Calculated properties

Within r2SCAN+rVV10, CuIn₂Se₄ (No. 82) is found to have a mean Bader charge (Cu) of 0.48 e, a mean Bader charge (In) of 1.09 e and a mean Bader charge (Se) of -0.66 e.
Within r2SCAN+U, Li₅MnO₄ (No. 2) is found to have a formation energy of -2.1 eV/atom.